Simulation summary

Q: What does PBEsol on rescaled r2SCAN geometries give for a free-standing 1.74 nm thick (112) film of TaP (space group I41md) (16 atomic layers, unlike faces with the top one Ta-terminated, 300 K, current along [1-10]) (remark: not checked against measurements; functionals differ widely on its moments)?
A: The ballistic Landauer conductance per width is 3.80 G₀/nm, the G_ballistic/A is 0.170 ×10¹⁵ S/m², the Sharvin conductance per unit area relative to the bulk value is 3.14 and the σ/σ_bulk (same constant τ) is 1.23.

Q: What does r2SCAN+rVV10 give for an α-In2Se3-type monolayer of In2Se3 at the transition state of uniform reversal with its dipole like the polar form's (the polar form is taken with its fourfold metal below and sixfold above, in an applied vertical field D/ε0, positive upward, atoms held fixed) (remark: not checked against measurements)?
A: The E − E_polar at -2 V/nm is 42.39 meV per 5-atom cell, the E − E_polar at -1 V/nm is 39.21 meV per 5-atom cell, the E − E_polar at -0.4 V/nm is 37.35 meV per 5-atom cell, the E − E_polar at 0 V/nm is 36.13 meV per 5-atom cell, the E − E_polar at 0.4 V/nm is 34.93 meV per 5-atom cell and the E − E_polar at 1 V/nm is 33.16 meV per 5-atom cell.